Relaxed structures from a DFT study of the reaction GeH3C4H9(g) → GeH2C4H9* + H* (dissociative adsorption) at neighbouring atoms of two dimers in one row (bare Si and bare Si) on clean Si(001)-2×1

They can include metastable forms, forms that only their symmetry keeps from distorting, and reference structures, such as a clean host or a free molecule. Many lattices were held, and may come from another functional. Learned potentials proposed many of the starting structures, and made any amorphous part.

A slab (4 C, 1 Ge, 44 H and 112 Si atoms), relaxed in r2SCAN+rVV10 with the first 64 atoms held:
161
Lattice="15.3748 0 0 0 15.3748 0 0 0 27.5" pbc="T T F"
H 1.922 0.789 6
H 5.766 0.789 6
H 9.609 0.789 6
H 13.453 0.789 6
H 1.922 3.055 6
H 5.766 3.055 6
H 9.609 3.055 6
H 13.453 3.055 6
H 1.922 4.633 6
H 5.766 4.633 6
H 9.609 4.633 6
H 13.453 4.633 6
H 1.922 6.899 6
H 5.766 6.899 6
H 9.609 6.899 6
H 13.453 6.899 6
H 1.922 8.476 6
H 5.766 8.476 6
H 9.609 8.476 6
H 13.453 8.476 6
H 1.922 10.742 6
H 5.766 10.742 6
H 9.609 10.742 6
H 13.453 10.742 6
H 1.922 12.32 6
H 5.766 12.32 6
H 9.609 12.32 6
H 13.453 12.32 6
H 1.922 14.586 6
H 5.766 14.586 6
H 9.609 14.586 6
H 13.453 14.586 6
Si 1.922 1.922 6.968
Si 5.766 1.922 6.968
Si 9.609 1.922 6.968
Si 13.453 1.922 6.968
Si 1.922 5.766 6.968
Si 5.766 5.766 6.968
Si 9.609 5.766 6.968
Si 13.453 5.766 6.968
Si 1.922 9.609 6.968
Si 5.766 9.609 6.968
Si 9.609 9.609 6.968
Si 13.453 9.609 6.968
Si 1.922 13.453 6.968
Si 5.766 13.453 6.968
Si 9.609 13.453 6.968
Si 13.453 13.453 6.968
Si 0 1.922 8.327
Si 3.844 1.922 8.327
Si 7.687 1.922 8.327
Si 11.531 1.922 8.327
Si 0 5.766 8.327
Si 3.844 5.766 8.327
Si 7.687 5.766 8.327
Si 11.531 5.766 8.327
Si 0 9.609 8.327
Si 3.844 9.609 8.327
Si 7.687 9.609 8.327
Si 11.531 9.609 8.327
Si 0 13.453 8.327
Si 3.844 13.453 8.327
Si 7.687 13.453 8.327
Si 11.531 13.453 8.327
Si 3.862 0.001 9.683
Si 7.628 0 9.683
Si 11.545 0.003 9.683
Si 15.315 0.002 9.676
Si 3.902 3.841 9.674
Si 7.672 3.842 9.681
Si 11.593 3.842 9.681
Si 15.355 3.843 9.685
Si 3.864 7.688 9.683
Si 7.64 7.691 9.688
Si 11.553 7.691 9.683
Si 15.316 7.687 9.678
Si 3.904 11.531 9.678
Si 7.668 11.53 9.685
Si 11.577 11.526 9.689
Si 15.355 11.53 9.684
Si 1.892 0.001 10.934
Si 9.582 0 10.946
Si 1.952 3.843 10.935
Si 9.638 3.841 10.939
Si 1.895 7.686 10.937
Si 1.951 11.53 10.936
Si 9.599 7.709 10.954
Si 9.623 11.516 10.961
Si 5.738 -0.001 11.138
Si 13.429 0.01 11.127
Si 5.786 3.834 11.122
Si 13.479 3.846 11.142
Si 5.743 7.692 11.134
Si 13.433 7.68 11.134
Si 5.786 11.534 11.136
Si 13.472 11.527 11.135
Si 9.659 5.771 12.236
Si 1.921 1.922 12.26
Si 9.605 1.925 12.275
Si 1.927 5.764 12.263
Si 1.923 9.609 12.262
Si 9.593 9.608 12.313
Si 9.578 13.449 12.255
Si 1.923 13.454 12.259
Si 5.765 1.923 12.544
Si 13.45 1.922 12.547
Si 5.752 5.755 12.514
Si 5.759 9.611 12.544
Si 13.464 9.603 12.538
Si 5.77 13.456 12.544
Si 13.471 13.462 12.521
Si 13.451 5.765 12.552
Si 7.804 5.803 13.695
Si 11.439 13.428 13.746
Si 0.106 1.815 13.796
Si 7.784 1.814 13.813
Si 3.737 2.029 13.795
Si 11.425 2.034 13.807
Si 3.744 5.656 13.797
Si 11.417 5.691 13.791
Si 0.109 5.87 13.794
Si 0.11 9.496 13.797
Si 7.772 9.604 13.811
Si 11.443 9.608 13.79
Si 3.737 9.719 13.797
Si 3.74 13.35 13.791
Si 7.804 13.523 13.777
Si 0.109 13.563 13.794
Si 2.852 0.001 14.526
Si 10.498 0.031 14.53
Si 0.994 3.842 14.528
Si 8.709 3.824 14.527
Si 2.865 7.687 14.532
Si 0.986 11.53 14.525
Si 10.799 7.658 14.908
Si 10.759 11.536 14.937
Si 8.408 7.665 15.01
Si 8.362 11.573 14.966
Si 10.925 3.861 15.236
Si 3.209 11.536 15.248
Si 8.282 15.352 15.231
Si 0.627 0.001 15.255
Si 3.219 3.843 15.255
Si 0.639 7.682 15.253
H 7.863 11.634 16.366
H 5.903 6.77 16.724
H 5.901 9.462 16.811
Ge 7.389 6.992 17.064
H 7.986 5.599 17.332
H 8.152 9.947 17.696
H 5.846 10.98 17.707
C 6.015 9.905 17.808
H 5.218 9.5 18.442
C 7.386 9.613 18.411
C 7.601 8.12 18.651
H 8.605 7.933 19.044
H 6.888 7.746 19.398
H 7.49 11.475 19.527
C 7.583 10.4 19.704
H 8.569 10.211 20.139
H 6.829 10.114 20.445
